Within HSE06, ScPt₆Al (P4/mmm) is found to have a density of states within about 0.2 eV of the Fermi energy of 0.493 states/eV per atom.

Within MN12-L, zinc-blende CoN (at 9 GPa) is found to have a density of states within about 0.2 eV of the Fermi energy of 0.740 states/eV per atom and a ⟨vF⟩ of 4.712 10⁵ m/s.